LAK ΔSCF on r²SCAN geometries run on amorphous oxide with a metal composition of In:Ga:Zn = 1:1:2, O atom (of a hydroxyl; neighbours Zn at 2.05 Å (which has 5 O), Zn at 2.06 Å (4 O), In at 2.37 Å (5 O); H at 0.966 Å; 0.97 Å from the defect) at interstitial H (charge +1; as a hydroxyl; nearest metals Zn at 2.5 Å, Zn at 2.6 Å, In at 2.8 Å, Zn at 2.8 Å and Zn at 2.9 Å) (remark: a learned potential made the glass; without the cell's charged background, about 0.2 eV higher per unit of positive charge) finished: O 1s XPS binding energy shift vs. the mean over O atoms in the defect-free film = 1.89 eV
r²SCAN+rVV10 run on fluorine-doped silicate glass (SiOF) with 7 at% F (Si₃₆F₈O₆₈ supercell), reaction Si-F + HCl → Si-Cl + HF of one molecule with one Si-F bond, at one 1.58 Å bond picked as typical, with the attacked Si bonded to F at 1.58, O at 1.60, O at 1.60 and O at 1.63 Å, and the leaving F to 1 Si, before the molecule comes (remark: the glass is a bond-switching model) finished: Bader atomic charge Q of the attacked silicon centre = 3.27 e, Bader charge on the leaving F atom = -0.84 e
PBE0-D3(BJ) on r²SCAN+rVV10 geometries run on amorphous SiOCN with 11 at.% H (Si₄₀O₄₀N₁₈C₁₀H₁₄ model), reaction Si-N + NH3 → Si-NH2 + H-N of one molecule with one Si-N bond, one typical site, d(Si–N) = 1.77 Å, ∠Si–N–Si = 107° and 122° to this bond, attacked Si coordination 1 O + 2 N + 1 C, leaving N coordination 3 Si (remark: the same calculation in r2SCAN+rVV10 missed its lab check on reaction energies; the glass is a bond-switching model; other bonds change too) finished: product-state energy with the free molecule plus empty glass as the zero of energy (negative = more stable) = 1.30 eV
HSE06-D3(BJ)//r²SCAN+rVV10 run on Cu2O(100) with 5.6 bridging OH per nm² (a model of copper's native oxide), reaction [C2H5O]* + MoCl5 → Cl* + [C2H5O]MoCl4 at a full inhibitor layer of ethanol (bound by EtOH + OH* → C2H5O* + H2O; 5.6 per nm²), less one molecule per cell,, 1.43 nm² cell (remark: not checked against measurements; from a constrained structure, not a true saddle; its electronic state is in doubt) finished: transition-state energy relative to the separated reactants = -0.98 eV, reaction barrier from the adsorbed state = 0.81 eV
ωB97M-V//r²SCAN+rVV10 run on Si(100)-(2×1), with one Cl on each dimer atom, etch step (*Si)2(*SiCl)SiCl + Cl2(g) → (*Si)2SiCl2 + *SiCl2 (Cl2 breaking the Si-Si dimer bond), 1.18 nm² cell (remark: not checked against measurements) finished: pre-reaction adsorption energy, negative for a bound state = -0.17 eV, energy of reaction, separated reactants to product = -1.82 eV
binary-encounter-Bethe (BEB) theory on Hartree-Fock orbitals with an ωB97M-V threshold run on gaseous HfMe(NMe2), name: (dimethylamido)(methyl)hafnium (remark: not checked against measurements; Hartree-Fock's electronic state may differ from DFT's; the spin-orbit correction may lower a closed shell slightly too much) finished: electron-impact TICS at 8 eV = 0.933 Å², electron-impact TICS at 10 eV = 2.00 Å², electron-impact TICS at 12 eV = 3.20 Å², electron-impact TICS at 15 eV = 4.98 Å², electron-impact TICS at 20 eV = 8.40 Å², electron-impact TICS at 30 eV = 12.9 Å²
ωB97M-V//ωB97X-D3(BJ) run on gaseous GaMe(NEt2), name: (diethylamido)(methyl)gallium finished: weight of Ga-centered 4p orbitals in the relaxed anion's excess-electron orbital = 36 %, weight of Ga-centered 4s orbitals in the relaxed anion's excess-electron orbital = 33 %, weight of C-centered 2p orbitals in the relaxed anion's excess-electron orbital = 16 %, fraction of the excess-electron orbital not spanned by the occupied free-atom shells at the anion equilibrium geometry = 5 %, r.m.s. radius of the attached electron's orbital in the geometry-optimised anion = 2.1 angstrom
r²SCAN with HSE06 band edges run on C (space group Fd-3m), interstitial P (remark: a lower state may be missing; the host's gap may be too narrow) finished: (1+/0) charge transition level above the VBM = 1.62 eV, (1+/0) charge transition level below the CBM = 3.68 eV, (0/1−) charge transition level above the VBM = 4.20 eV, (0/1−) charge transition level below the CBM = 1.10 eV